{"formula": "ScRhNiCu", "sg": "F-43m", "xc": "PET-OMat-S (machine-learned potential)", "lowest q = 0 optical phonon frequency ν_opt (minus sign if imaginary) [cm⁻¹]": 138.9}
{"formula": "MgCdGe2As4", "sg": "I-4", "case": "-1% uniaxial strain along [100]", "xc": "DFT (PBEsol)", "lowest q = 0 optical phonon frequency ν_opt (minus sign if imaginary) [cm⁻¹]": 49.24}
{"formula": "monoclinic copper germanium sulfide", "sg": "Cc, No. 9", "case": "biaxial ε_∥ = +1%, (010) plane", "xc": "PET-OMat-S (machine-learned potential)", "lowest q = 0 optical phonon frequency ν_opt (minus sign if imaginary) [cm⁻¹]": 59.56}
{"formula": "tetragonal AlAsBiIn", "sg": "P-4m2, No. 115", "xc": "DFT (r2SCAN)", "lowest q = 0 optical phonon frequency ν_opt (minus sign if imaginary) [cm⁻¹]": 28.68, "directionally averaged lattice thermal conductivity κ_L at 300 K [W m-1 K-1]": 6.481, "phonon thermal conductivity κ_ph in the plane normal to c at 300 K [W m-1 K-1]": 7.973, "average κ_L at 300 K (isotopically pure) [W m-1 K-1]": 6.484}
{"formula": "Li2CdZnSb2", "sg": "R3m", "xc": "PET-MAD-S 1.6 (machine-learned potential)", "lowest q = 0 optical phonon frequency ν_opt (minus sign if imaginary) [cm⁻¹]": 41.29, "directionally averaged lattice thermal conductivity κ_L at 300 K [W m-1 K-1]": 3.662, "phonon thermal conductivity κ_ph in the plane normal to c at 300 K [W m-1 K-1]": 3.843, "c-axis κ_lat at 300 K [W m-1 K-1]": 3.299, "average κ_L at 300 K (isotopically pure) [W m-1 K-1]": 3.699}
{"formula": "tetragonal AlBeGaSe4", "sg": "I-4, No. 82", "case": "biaxial ε_∥ = -1.6%, (001) plane", "xc": "PET-OMAD-S (machine-learned potential)", "lowest q = 0 optical phonon frequency ν_opt (minus sign if imaginary) [cm⁻¹]": 89.23}
{"formula": "tetragonal CaHfPt2Ti", "sg": "I-4m2, No. 119", "xc": "DFT (PBEsol)", "lowest q = 0 optical phonon frequency ν_opt (minus sign if imaginary) [cm⁻¹]": 98.38, "phonon-limited in-plane resistivity ρ_ab at 300 K [μΩ cm]": 25.41, "phonon-limited resistivity along the c axis at 300 K [μΩ cm]": 23.18, "dimensionless electron–phonon coupling λ_el-ph": 0.202, "electron MFP at 300 K [nm]": 11.04}
{"formula": "FeSi-type AlPd", "case": "[110], [001] shear strain component = +1.5%", "xc": "MACE-MPA-0 (machine-learned potential)", "lowest q = 0 optical phonon frequency ν_opt (minus sign if imaginary) [cm⁻¹]": 103.9}